## monoclinic ZrO2 in P21/c, vanadium-on-Zr substitution, charge 0, spin 1/2, about C1 symmetry, nucleus: Zr with 7 O at 2.04 to 2.29 Å, 3.15 Å from the atom with the most spin
DD-PBE0 on HSE06 geometries results
remark: hardly checked against measurements for such a metal; the isotropic part lacks core polarization
Zr-91 spin-dipolar hyperfine constant A_dip (A∥ = A_iso + 2A_dip): -1.09 MHz